{"compound": "HfW4O12", "space_group": "I4/mmm", "method": "r2SCAN meta-GGA", "a [Å]": 7.606, "c-axis lattice parameter [Å]": 7.282}
{"compound": "Mg-Ag-In compound MgAg2In", "space_group": "Fm-3m", "system": "Au at the Ag position (Au_Ag), 1 of 16 replaced", "method": "r2SCAN meta-GGA", "a [Å]": 6.691, "average bond length at the dopant site (8 nearest neighbors) [Å]": 2.869, "relative change in mean atomic volume [%]": 0.031}
{"compound": "La3FeAl3Si2 (lanthanum iron aluminum silicide)", "space_group": "P31m", "system": "As at the Si position (As_Si), 1 of 6 replaced", "method": "r2SCAN meta-GGA", "a [Å]": 7.188, "c-axis lattice parameter [Å]": 4.380, "average bond length at the dopant site (9 nearest neighbors) [Å]": 3.070, "relative change in mean atomic volume [%]": 0.528}
{"compound": "ordered In0.5Al0.5P0.25Sb0.75", "space_group": "P1", "system": "Ge at the Sb position (Ge_Sb) (site 2 of 3), 1 of 12 replaced", "method": "r2SCAN meta-GGA", "a [Å]": 4.331, "b lattice parameter [Å]": 7.546, "c-axis lattice parameter [Å]": 7.590, "average bond length at the dopant site (4 nearest neighbors) [Å]": 2.544, "relative change in mean atomic volume [%]": -1.398}
{"compound": "Mg2Ag2In", "space_group": "P4/mbm", "system": "Zn substituting for In, 1 in 6", "method": "r2SCAN meta-GGA", "a [Å]": 7.520, "c-axis lattice parameter [Å]": 3.458, "average bond length at the dopant site (14 nearest neighbors) [Å]": 3.184, "relative change in mean atomic volume [%]": -1.063}
{"compound": "Sr-Au-Zn-Ga compound SrAuZn2Ga", "space_group": "Fmm2", "method": "r2SCAN meta-GGA", "a [Å]": 6.239, "b lattice parameter [Å]": 6.229, "c-axis lattice parameter [Å]": 10.66, "density [g/cm3]": 7.777, "mean distance to the closest neighbouring atom [Å]": 2.720, "mean separation ⟨d⟩ between strontium and its 18 closest neighbors [Å]": 3.486}
{"compound": "Tl2Se5 (thallium selenide)", "space_group": "C2/m", "method": "HSE06 hybrid DFT", "a [Å]": 10.65, "b lattice parameter [Å]": 8.517, "c-axis lattice parameter [Å]": 4.940, "density [g/cm3]": 6.573, "mean distance to the closest neighbouring atom [Å]": 2.661, "cell angle beta (conventional cell) [degrees]": 115.0}
{"compound": "Sn5Se6 (tin selenide)", "space_group": "C2/m", "method": "r2SCAN meta-GGA", "a [Å]": 7.190, "b lattice parameter [Å]": 12.41, "c-axis lattice parameter [Å]": 7.210, "cell angle beta (conventional cell) [degrees]": 108.9}
{"compound": "Pt-Au compound Pt4Au3", "space_group": "R-3m", "method": "r2SCAN meta-GGA", "a [Å]": 2.820, "c-axis lattice parameter [Å]": 49.43}
{"compound": "Ge5Sn2C", "space_group": "Cmm2", "method": "r2SCAN meta-GGA", "a [Å]": 8.001, "b lattice parameter [Å]": 7.905, "c-axis lattice parameter [Å]": 5.671, "density [g/cm3]": 5.673, "mean distance to the closest neighbouring atom [Å]": 2.298, "mean nearest-neighbor distance dNN(Sn) [Å]": 2.288}
{"compound": "Mg2WO5", "space_group": "Cmcm", "system": "S substituting for O (3-fold site), 1 in 30", "method": "HSE06 hybrid DFT", "a [Å]": 3.768, "b lattice parameter [Å]": 10.27, "c-axis lattice parameter [Å]": 10.12, "average bond length at the dopant site (3 nearest neighbors) [Å]": 2.365, "relative change in mean atomic volume [%]": 2.154}
{"compound": "Ti5GaSb2 (titanium gallium antimonide)", "space_group": "I4/mcm", "method": "r2SCAN meta-GGA", "a [Å]": 10.43, "c-axis lattice parameter [Å]": 5.183, "density [g/cm3]": 6.513, "mean distance to the closest neighbouring atom [Å]": 2.691, "minimum nearest-neighbour distance [Å]": 2.591, "experimental value": "a = 10.642, c = 5.327 Å (tetragonal)"}